First-principles data

GGA-PBEsol run on Mg2CuAlTe4 in I-42m finished: hole mass (harmonic mean over directions) = 0.434 m_e, shear modulus (Hill average) = 16.13 GPa, Young's modulus (Hill average) = 43.26 GPa, elastic constant C11 = 58.03 GPa, elastic constant C12 = 38.39 GPa
HSE03 run on orthorhombic AgGaTeS in I212121 finished: calculated band gap = 1.36 eV
DFT-LDA run on monoclinic MnCoO4 in P21 (remark: doubtful) finished: density of states within about 0.4 eV of the Fermi level = 0.554 states/eV per atom, spin polarisation near the Fermi level = 64.69 %, largest spin moment on one atom = 2.501 μB
rev-vdW-DF2 run on triclinic ZrS2I2 in P-1 (remark: doubtful) finished: mean electron mass = 1.75 electron masses
GGA-PBEsol run on orthorhombic In3AlP2Sb2 in Amm2 finished: shear modulus (Hill average) = 26.21 GPa, Young's modulus (Hill average) = 67.95 GPa, Poisson's ratio (Hill average) = 0.296, Vickers hardness (empirical estimate) = 3.958 GPa, longitudinal speed of sound in a polycrystal = 4.275 km/s, transverse speed of sound in a polycrystal = 2.300 km/s
PBEsol+D3 run on Rb2BaSiSe4 in I-42m (remark: without LO-TO splitting) finished: top optical phonon = 407 cm⁻¹
r²SCAN+rVV10 run on monoclinic Ti4MoWSe2Te10 in Cm, -3% [010] uniaxial strain, lateral dimensions fixed finished: calculated band gap = 0.00 eV
DFT-LDA run on monoclinic Ga2Sb2Se3Te3 in P2/m finished: calculated band gap = 0.00 eV
r²SCAN+D3(BJ) run on monoclinic MgCdSn4O6 in Pm, +2% (001) biaxial strain finished: lattice constant a = 5.781 Å, lattice constant b = 4.046 Å, lattice constant c = 9.057 Å, density = 5.547 g/cm³, mean distance to the nearest neighbour = 2.088 Å, shortest distance from Mg to its first shell of neighbours = 1.933 Å
r²SCAN+D3(BJ) run on trigonal Ga3AlSe3S in P3m1, at 1.5 gigapascals finished: onset of strong absorption (10 per μm) = 3.181 eV, reflectance at 589 nm = 24.08 %, refractive index at 589 nm = 2.926, extinction coefficient at 589 nm = 0.056, refractive index at 193 nm = 2.002, extinction coefficient at 193 nm = 2.320
r²SCAN run on CaLa2Ag6 in P6/mmm finished: lattice constant a = 8.255 Å, lattice constant c = 3.731 Å, density = 7.279 g/cm³, mean distance to the nearest neighbour = 2.933 Å, shortest distance from Ca to its first shell of neighbours = 3.313 Å, longest distance from Ca to its first shell of neighbours = 3.731 Å
HSE run on Cs3Rb3Bi2 in P3m1 finished: energy of formation = -0.40 eV per atom
rVV10 run on rhombohedral COS in R3m, at 2 gigapascals finished: volume = 17.3 Å³ per atom
DFT-LDA run on orthorhombic SnGe3Se3Te in Amm2, +2% (100) biaxial strain finished: calculated band gap = 0.00 eV
MS0 run on tetragonal FeRh2In in P4/mmm, uud spin arrangement finished: net moment = 0.40 μB per atom
rVV10 run on triclinic C6H10Cl4N4Pt in P-1, at 1.5 gigapascals finished: calculated band gap = 2.05 eV
HSE run on tetragonal CsTlVF2Br4 in I-4m2 (remark: doubtful) finished: hole mass (harmonic mean over directions) = 1.369 m_e
HSE run on monoclinic Pt6Mn5Fe in C2/m finished: calculated band gap = 0.00 eV
GGA-PBEsol run on rhombohedral KHBr2 in R-3m finished: mean electron mass = 0.43 electron masses
r²SCAN+D3(BJ) run on orthorhombic HfO3 in Cmcm, -0.5% (010) biaxial strain finished: lattice constant a = 3.975 Å, lattice constant b = 14.46 Å, lattice constant c = 3.192 Å, density = 8.200 g/cm³, mean distance to the nearest neighbour = 1.820 Å, shortest distance from O to its first shell of neighbours = 1.505 Å
PET-OMat-S (machine-learned potential) run on Mg2Ir2Ga3 in C2/m finished: lowest optical phonon at the zone centre (negative if imaginary) = 81.37 cm⁻¹
DFT-LDA run on orthorhombic PbSiC2 in Pmm2, at 0.5 gigapascals (remark: doubtful) finished: mean Fermi velocity = 6.760 10⁵ m/s
r²SCAN run on orthorhombic Ag2BiAsSe4 in Imma finished: lattice constant a = 7.973 Å, lattice constant b = 8.181 Å, lattice constant c = 11.39 Å, density = 7.287 g/cm³, mean distance to the nearest neighbour = 2.816 Å, shortest distance from Ag to its first shell of neighbours = 2.786 Å
SevenNet-0 (machine-learned potential) run on hexagonal Zr3NbSb2As2 in P-6m2 finished: elastic constant C44 = 55.75 GPa, Poisson's ratio (Hill average) = 0.395, longitudinal speed of sound in a polycrystal = 4.156 km/s, transverse speed of sound in a polycrystal = 1.734 km/s, elastic Debye temperature = 208.9 K